formula & space group & case & method & remark & formation enthalpy [eV per atom] & observed \\
\hline
Bi2 S3 Sb2 Se3 & Pmc2$_1$, No. 26 & - & rev-vdW-DF2 & doubtful: it includes the strain energy of another functional's geometry & -0.36 & - \\
Bi1 K1 Mg2 Rb1 Sb1 & Imm2, No. 44 & - & r²SCAN+rVV10 & doubtful: it includes the strain energy of another functional's geometry & -0.66 & - \\
Au1 Ta1 W1 & P4/nmm, No. 129 & - & r²SCAN+SOC & - & -0.07 & - \\
Mo1 S2 Se2 Ta1 & Pmc2$_1$, No. 26 & nanosheet, 1 monolayer & rVV10 & - & -0.76 & - \\
AgAu2VSe4 & P-42m & - & SCAN+rVV10 & - & -0.28 & - \\
Au3Ag4 & Immm & - & DFT-LDA & doubtful: it includes the strain energy of another functional's geometry & -0.02 & - \\
W4Te7S & Pm & - & rVV10 & - & -0.06 & - \\
Ba1 Ca2 Ge3 La3 Sn3 & C2, No. 5 & - & HSE06 hybrid DFT & doubtful: it includes the strain energy of another functional's geometry & -0.74 & - \\
Al2 K2 S1 Se1 Te2 & C2, No. 5 & - & HSE06 hybrid DFT & - & -1.09 & - \\
Ni3Sn-type La$_3$Al & P6$_3$/mmc, No. 194 & - & HSE06 hybrid DFT & doubtful: it includes the strain energy of another functional's geometry & -0.26 & - \\
C8 Ta5 Ti3 & R3m, No. 160 & - & r2SCAN meta-GGA & - & -0.88 & - \\
Ge1 La1 Pt2 & Cmcm, No. 63 & - & r²SCAN+rVV10 & doubtful: it includes the strain energy of another functional's geometry & -1.07 & - \\
Nb1 Ru3 & P6$_3$/mmc, No. 194 & - & rVV10 & doubtful: it includes the strain energy of another functional's geometry & -0.08 & - \\
Pt3Ni & Pmmm & - & HSE06 hybrid DFT & doubtful: it includes the strain energy of another functional's geometry & -0.19 & - \\
lanthanum platinum bismuthide (LaPtBi) & P6$_3$mc, No. 186 & - & HSE06 hybrid DFT & doubtful: it includes the strain energy of another functional's geometry & -1.17 & - \\
Ba1 Pd1 Sn1 & P2$_1$3, No. 198 & - & BEEF-vdW & doubtful: it includes the strain energy of another functional's geometry & -0.71 & - \\
Ge3 Si2 Sn1 & C2/m, No. 12 & - & SCAN+rVV10 & doubtful: it includes the strain energy of another functional's geometry & 0.09 & - \\
Cd1 Hg1 S5 Zn3 & Pm, No. 6 & - & SevenNet-l3i5 (machine-learned potential) & - & -0.61 & - \\
half-Heusler HfRuSb & - & - & DFT (PBEsol) & - & -0.51 & - \\
Ru5Pt4 & I4/mmm & - & optB88-vdW & doubtful: it includes the strain energy of another functional's geometry & 0.00 & - \\
Ga1 In6 N7 & R-3, No. 148 & - & DFT-LDA & doubtful: it includes the strain energy of another functional's geometry & -0.04 & - \\
Cd1 Cs1 K1 O4 Pb1 & P2/m, No. 10 & - & MACE-MPA-0 (machine-learned potential) & - & -1.25 & - \\
Ge2 Sc2 Se5 & Cm, No. 8 & - & HSE06 hybrid DFT & - & -1.12 & - \\
zinc(II) oxide (ZnO) & I4cm, No. 108 & - & SevenNet-l3i5 (machine-learned potential) & - & -1.37 & ZnO (hexagonal, P63mc): formation enthalpy = -350.5 kJ/mol (298 K) \\
As1 In7 P6 & Cm, No. 8 & - & PET-OMat-S (machine-learned potential) & - & -0.23 & - \\
Ti2ZrMoSe8 & C2/m & - & r2SCAN meta-GGA & doubtful: it includes the strain energy of another functional's geometry & -1.14 & - \\
aluminium sulfide (Al$_2$S$_3$) & C2/m, No. 12 & - & DFT-LDA & - & -1.23 & Al2S3 (P61): formation enthalpy = -172.9 kcal/mol (298 K, combustion microbomb calorimetry) \\
Ag1 Au2 Zn1 & P4/mmm, No. 123 & - & r2SCAN meta-GGA & - & -0.16 & - \\
Ag2 Al1 Ga1 Te4 & Pc, No. 7 & - & DFT (PBEsol) & - & -0.20 & - \\
MgZrPdCu & F-43m & - & PET-OMat-S (machine-learned potential) & - & -0.43 & - \\
Al1 As2 B4 P1 Sb2 & Imm2, No. 44 & - & BEEF-vdW & - & 0.15 & - \\
Co3 Cu6 Ti2 Zr1 & Fmmm, No. 69 & - & DFT (PBEsol) & - & -0.19 & - \\